{"compound": "amorphous In-Zn oxide (In:Zn = 5:1)", "system": "H atom (of a hydroxyl; nearest O at 0.982 and 1.85 Å; its O has Zn at 2.06 Å (which has 4 O), In at 2.23 Å (6 O), In at 2.28 Å (5 O)) at interstitial H (charge +1; as a hydroxyl; nearest metals In at 2.4 Å, Zn at 2.5 Å, In at 2.6 Å, Zn at 2.9 Å and In at 3.2 Å)", "method": "LAK on r²SCAN geometries", "remark": "such values missed their lab check, which had only other elements; a learned potential made the glass", "quadrupolar coupling C_Q(²H) [MHz]": 0.246, "asymmetry parameter η of the electric field gradient tensor": 0.06}
{"compound": "reaction Cu(acac)2* → Cu(acac)* + acac* on Al-terminated θ-CuAl2(001) precovered with 2.7 C2H5 per nm²", "system": "1.83 nm² cell, acac: acetylacetonate", "method": "RPBE//rev-vdW-DF2", "remark": "the surface itself rearranges; a bond is so stretched that an adsorbate may be little more than its pieces; it may split as it lands; the saddle has no imaginary mode on a rigid slab", "activation energy from the adsorbed reactant [eV]": 0.09}
{"compound": "amorphous In-Ga-Zn oxide (In:Ga:Zn = 4:1:1)", "system": "O atom (bonded to 2 In and 1 Ga; 3.55 Å from the defect) at an O vacancy holding two H (charge +2; as one H on metal and a hydroxyl; the missing O was bonded to 4 In; nearest metals In at 2.1 Å, In at 2.2 Å, In at 2.3 Å, In at 2.7 Å and In at 3.6 Å)", "method": "DFT-r2SCAN", "remark": "such values missed their lab check; a learned potential made the glass; includes a lasting rearrangement of the glass", "¹⁷O quadrupolar coupling constant C_Q [MHz]": 5.58, "asymmetry parameter η of the electric field gradient tensor": 0.24}
{"compound": "InMe3 adsorbed on bare C54-TiSi2(001)", "system": "coverage 0.64 per nm², intact", "method": "optB88-vdW", "remark": "not checked against measurements; the thin slab distorts; the surface is metastable, as it has a lower form; at best metastable, as a reacted form is lower in r2SCAN+rVV10", "ΔE_ads (negative means binding) [eV]": -1.64}
{"compound": "gaseous [BH2(OH)]2", "method": "PBE0-D3(BJ)", "B-H bond length (central atom to ligand) [Å]": 1.200, "B-O bond length (central atom to ligand) [Å]": 1.555, "intrinsic atomic orbital partial charge on the central boron [e]": 0.09, "net atomic charge of the central boron atom by Bader partitioning [e]": 2.06, "M···M distance (M = central atom) [Å]": 2.187}
{"compound": "CH₃C on Ti₅Si₃(0001) with mixed Si/Ti termination", "system": "cell cross-section 1.44 nm^2", "method": "RPBE//rev-vdW-DF2", "remark": "not checked against measurements; at best metastable in rev-vdW-DF2; a forced packing, past saturation; its magnetic state may differ from rev-vdW-DF2's; the program warned about an electronic state", "average formation energy per adsorbate at a coverage of 9.7 nm⁻², relative to gas-phase CH₄ and H₂ [eV]": 2.97}
{"compound": "aqueous cleavage of the Si-O bond of Si(OH)2-O in the ring Si(OH)2O(SiH2O)2 (a cluster model of strained SiO2) by acid hydrolysis with H3O⁺", "system": "associative pathway, 3 additional explicit waters, etchant concentration 1 mol/L", "method": "ωB97M-V/SMD//B3LYP-D4", "remark": "this method missed its lab check; probably too high, as the hydronium must stay beside the bond", "electronic energy of the post-reaction complex with respect to the separated reactants [kJ mol⁻¹]": -32.0}
{"compound": "amorphous In-Ga-Zn oxide (In:Ga:Zn = 4:2:3)", "system": "Zn atom (bonded to 5 O at 1.96 to 2.34 Å), defect-free, quenched sample 2", "method": "DFT-r2SCAN", "remark": "such values missed their lab check; a learned potential made the glass", "QCC C_Q for Zn-67 [MHz]": -14.0, "asymmetry parameter η of the electric field gradient tensor": 0.66}
{"compound": "gaseous AlI3⁺", "system": "doublet, cation of: aluminium triiodide", "method": "ωB97X-D3(BJ)", "shortest centre–ligand Al–I bond distance [Å]": 2.359, "maximum centre-to-ligand Al–I distance [Å]": 2.470, "smallest ∠(I–Al–I) [°]": 82, "θ_max(I–Al–I) [°]": 139}
{"compound": "dissociation of SF₂⁻ into SF and F⁻ in the gas phase", "method": "ωB97M-V//ωB97X-D3(BJ)", "remark": "not checked against measurements", "dissociation energy at 0 K [eV]": 1.98}
{"compound": "wet-etch step in which aqueous HF₂⁻ breaks the Si-Ge bond of the SiGe cluster model Si(GeH₃)(OH)₂-GeH₃", "system": "no further explicit waters, etchant at 1 mol/L, associative path", "method": "ωB97M-V/SMD//B3LYP-D4", "remark": "this method missed its lab check; with so few waters the separated reactants lie too high, so the etchant seems too reactive", "electronic energy ΔE of the prereaction complex referenced to the free reactants [kJ mol⁻¹]": -47.4, "electronic energy ΔE of the first TS (formation of the silicon-fluorine bond) with the isolated reactants as zero [kJ mol⁻¹]": -14.1, "Eel(INT1, adduct) − Eel(separated reactants) [kJ mol⁻¹]": -36.5, "TS2 electronic energy (Si-Ge bond breaks, vs. free reactants) [kJ mol⁻¹]": -25.7, "electronic energy of the second intermediate (bond cleaved, new group on the central atom) relative to the separated reactants [kJ mol⁻¹]": -27.0, "ΔEel for separated reactants → TS3 (2 H transferred) [kJ mol⁻¹]": -19.9}
{"compound": "a single W adatom on Mo(110) with Al in a quarter of its top layer", "method": "transition-state theory on RPBE with r²SCAN+rVV10's prefactor", "remark": "not checked against measurements; the added element's arrangement is assumed", "Γ_hop per path in the easiest direction at 25 °C [s⁻¹]": 2.6e-14, "Γ_hop per path in the easiest direction at 100 °C [s⁻¹]": 4.1e-09, "Γ_hop per path in the easiest direction at 250 °C [s⁻¹]": 0.0034, "Γ_hop per path in the easiest direction at 400 °C [s⁻¹]": 6.5}
{"compound": "W (tungsten)", "space_group": "Im-3m", "system": "exchange of a solute Al atom with a neighboring W vacancy, d = 2.74 Å, Δ(x, y, z) = (0.5, 0.5, 0.5) in fractional coordinates", "method": "r²SCAN + a wind-force scattering model", "remark": "this method missed its lab check; the calculated sign isn't robust; its sign is often wrong in transition metals", "electron-wind coefficient K = Z*_wind ρ for current along the jump (negative for a push along the electron flow) [micro-ohm cm]": 26}
{"compound": "a-HfO₂ (6.7 OH/nm²)", "system": "reaction Hf(NMe2)4 → HfC8H24N4(H)* (in which the surface's O-H bond parts, with what it took from the surface in brackets; Hf(NMe2)4 = tetrakis(dimethylamido)hafnium) at a full inhibitor layer of 1,3-dimethylimidazol-2-ylidene (bound by IMe + H* → C5H9N2*; 0.8 per nm²), simulation cell cross-section 1.19 nm²", "method": "ωB97M-V//r²SCAN+rVV10", "remark": "not checked against measurements; one patch of a glass that a learned potential made; other bonds change too", "reaction energy with the products still adsorbed, referenced to the separated reactants [eV]": -2.48}
{"compound": "Si(100)(2×1)-F, one F atop each dimer atom", "system": "etch step F2(g) → F (on a further Si and a further Si) + F (on the site's own Si), with the surface's Si-Si parted (the first reaction of F2 near the Si-Ge back bond of (*Ge)2SiF2; once the site has reacted with 1 F2; Ge in place of three of the site's Si neighbours), 1.18 nm^2 surface supercell", "method": "r²SCAN+rVV10", "remark": "the saddle may be that of another motion", "F-F interatomic distance at the saddle point, a bond the reaction breaks [Å]": 1.41, "lower bound on ν‡, the imaginary frequency at the saddle point [cm^-1]": 57}
{"compound": "amorphous indium gallium oxide with an atomic In:Ga ratio of 1:1", "system": "In atom (with a share of the trapped electrons; neighbours O at 2.06, 2.11 and 2.17 Å; nearest metal In at 2.70 Å; 5.11 Å from the defect) at interstitial H (charge -1; as a hydroxyl; nearest metals In at 2.6 Å, In at 2.7 Å, Ga at 2.8 Å, In at 2.8 Å and In at 3.0 Å)", "method": "HSE06 ΔSCF on r²SCAN geometries", "remark": "not checked against measurements; a learned potential made the glass; the structure isn't a minimum in HSE06; metals trap two of the electrons, and in HSE06 such forms are almost never as stable as charge +1; includes a lasting rearrangement of the glass; without the cell's charged background, about 0.2 eV higher per unit of positive charge", "ΔBE(In 3d) relative to the In mean in the defect-free film [eV]": -1.05}
{"compound": "Al₂O₃ (alumina)", "system": "PKA on the O sublattice, corundum lattice, primary knock-on atom with 4 bonds to Al, 190-atom simulation cell at 0 K, initial velocity along [0.96 -1 0.04 0.74], 29° off the direction of a bond partner, impact parameter 0.8 Å for the O atom 2.6 Å ahead, one run at a recoil energy of 46.9 eV", "method": "r²SCAN molecular dynamics", "primary knock-on atom (PKA) kinetic energy Ek at a simulation time of 311.82 fs [eV]": 0.14, "primary knock-on atom (PKA) kinetic energy Ek at a simulation time of 469.31 fs [eV]": 0.03}
{"compound": "the reactant complex of the gas-phase reaction Al(CH3CH(CH3)O)(CH3)2 + SiH(OSiH3)3 → Al(Si(OSiH3)3)(CH3CH(CH3)O)(CH3) + CH4", "system": "singlet; second reactant: a molecular model of a hydride; surface modeled: silica", "method": "r²SCAN-D4//ωB97X-D3(BJ)", "remark": "not checked against measurements", "H_rel (298 K, separated reactants as zero) [kJ mol⁻¹]": -95.0}
{"compound": "a-SiO₂ (4.1 OH/nm²)", "system": "(1,3-cyclohexadiene)(p-cymene)ruthenium adsorbed, cell footprint 1.45 nm², gas pressure set to 10 Pa", "method": "transition-state theory on ωB97M-V//r²SCAN+rVV10", "remark": "not checked against measurements; one patch of a glass that a learned potential made; the slab has a lower form", "log10 of the fractional coverage of physisorbed or chemisorbed intact molecules in equilibrium with the gas at 250 °C, not counting reactions": -2.7}
{"compound": "one-layer-thick 2D MoS₂", "system": "one impact of a neutral 25 eV H atom, normally incident, aimed 1.44 Å from one top-layer S atom and 1.89 Å from another, substrate temperature 0 K, depths relative to the highest substrate atom, negative above it", "method": "r²SCAN molecular dynamics", "remark": "one trajectory, not a mean", "slab KE at t = 5.6 fs [eV]": 0.01, "slab KE at t = 6.1 fs [eV]": 0.01, "slab KE at t = 7.4 fs [eV]": 0.02, "slab KE at t = 9.3 fs [eV]": 0.03, "slab KE at t = 10.2 fs [eV]": 0.03, "slab KE at t = 12 fs [eV]": 0.02}
{"compound": "β-silicon nitride", "system": "substitutional Bi on the Si site, total magnetization (μB): 1 for q = 0, 0 for q = -1, metastable minimum for q = -1", "method": "DFT-HSE06", "remark": "one charge is never the lowest (negative U); other motions may carry the capture; such barriers missed their lab check, and real ones can be far lower", "Marcus barrier height for electron trapping at the defect with charge 0 [eV]": 1.19}
{"compound": "amorphous sp²-bonded BN", "system": "reaction B-N + NH3 → B-NH2 + H-N of one molecule with one B-N bond, at one 1.48 Å bond picked for a low transition state, with the attacked B bonded to 3 N, and the leaving N to 3 B at angles of 102° and 143° to the bond", "method": "rev-vdW-DF2 on r²SCAN+rVV10 geometries", "remark": "not checked against measurements; the glass is a bond-switching model", "encounter complex energy relative to the infinitely separated molecule and glass [eV]": -1.38}
{"compound": "alpha′-Ag3In", "space_group": "Pm-3m", "system": "r2SCAN structure", "method": "LAK", "mean Fermi velocity vF [×10⁵ m/s]": 13.9}
{"compound": "MgO (halite structure)", "system": "(001) film clamped to the lattice of TiN, space group Fm-3m, pseudocubic axes a ≤ b", "method": "DFT-PBEsol", "remark": "not checked against measurements; functionals give different space groups", "lattice constant a [Å]": 4.204, "b-axis length [Å]": 4.204, "lattice constant c [Å]": 4.215, "volume per formula unit [Å3]": 18.62}
{"compound": "anatase TiO2", "system": "(001) film at -1% biaxial strain, space group I41/amd, the ideal anatase cell's axes a ≤ b, single domain at 0 K and fixed strain", "method": "DFT (LDA)", "remark": "the same calculation in r2SCAN+rVV10 missed its lab check", "mean zero-frequency dielectric permittivity ε(0)": 38.7, "out-of-plane ε(0)": 27.4, "a-axis static dielectric constant": 44.3, "static κ along the b axis": 44.3, "c-axis static dielectric constant": 27.4}
{"compound": "amorphous Si2N2O", "system": "reaction Si-O + HF → Si-F + H-O of one molecule with one Si-O bond, at one 1.64 Å bond picked as typical, with the attacked Si bonded to 1 O and 3 N, and the leaving O to 2 Si at an angle of 122° to the bond", "method": "PBE0-D3(BJ) on r²SCAN+rVV10 geometries", "remark": "barely checked against measurements; a learned potential made the glass; other bonds change too; probably about 0.2 eV too low, to judge by coupled cluster on molecules; the highest of 2 saddles; the attacked bond doesn't fully break; a higher saddle may lie on the way", "TS energy (relative to the isolated molecule and bare glass) [eV]": 1.71, "activation energy Ea from the lowest-energy pre-reaction state at the bond [eV]": 1.62}
{"compound": "one Ar atom on free-standing pristine monolayer InSe", "method": "HSE06-D3(BJ) on r²SCAN+rVV10 geometries", "remark": "r2SCAN+rVV10 missed its lab check on the few such cases measured; partly strain, at r2SCAN+rVV10's lattice constant", "transition-state energy ETS for crossing the membrane, relative to the free gas [eV]": 4.98, "activation energy for permeation from the physisorbed state [eV]": 5.10, "activation energy Ea from the in-pore minimum to the highest point of the crossing path [eV]": 2.63}
{"compound": "gaseous Ru(OH)3", "system": "name: trihydroxoruthenium", "method": "ωB97M-V//ωB97X-D3(BJ)", "remark": "not checked against measurements; a ground state's spin is unsure", "adiabatic electron affinity [eV]": 1.37, "VDE of the anion [eV]": 1.45}
{"compound": "single Mo adatom on Pb-substituted Ta(110) (Pb in 1/4 of the top layer)", "method": "transition-state theory on RPBE with r²SCAN+rVV10's prefactor", "remark": "not checked against measurements; the adatom is metastable, as it's lower once it enters or rearranges the surface; the added element's arrangement is assumed; the prefactor is assumed, and may be tenfold off", "rate constant kex(25 °C) per path for exchange with a surface atom [s⁻¹]": 760, "rate constant kex(100 °C) per path for exchange with a surface atom [s⁻¹]": 66000, "rate constant kex(250 °C) per path for exchange with a surface atom [s⁻¹]": 1.1e+07, "rate constant kex(400 °C) per path for exchange with a surface atom [s⁻¹]": 1.8e+08}
{"compound": "3C-SiC", "space_group": "F-43m", "system": "interstitial Ta", "method": "DFT-HSE06", "nearest-neighbour Ta–C distance, charge state +5 [Å]": 1.96, "nearest-neighbour Ta–C distance, charge state +4 [Å]": 1.96, "nearest-neighbour Ta–C distance, charge state +3 [Å]": 1.87, "nearest-neighbour Ta–C distance, charge state +2 [Å]": 1.91, "nearest-neighbour Ta–C distance, charge state +1 [Å]": 1.89, "nearest-neighbour Ta–C distance, charge state 0 [Å]": 1.89}
{"compound": "the reaction AlCpI* → AlI* + (Cp)* on Al/Rh-terminated RhAl(110)", "method": "r²SCAN+rVV10//rev-vdW-DF2", "remark": "the same calculation in rev-vdW-DF2 missed its lab check", "activation energy from the adsorbed reactant [eV]": 0.37}
{"compound": "amorphous indium zinc oxide with an atomic In:Zn ratio of 2:1", "system": "O atom (bonded to 2 In and 2 Zn; 3.85 Å from the defect) at an O vacancy holding one H (charge -1; as H on metal; the missing O was bonded to 3 In and 1 Zn; nearest metals Zn at 1.8 Å, In at 1.8 Å, In at 2.2 Å, Zn at 2.9 Å and In at 3.2 Å)", "method": "HSE06 on r²SCAN geometries", "remark": "such values missed their lab check; a learned potential made the glass; it may ionize in a larger cell; metals trap two of the electrons, and in HSE06 such forms are almost never as stable as charge +1", "¹⁷O quadrupolar coupling constant C_Q [MHz]": 2.33}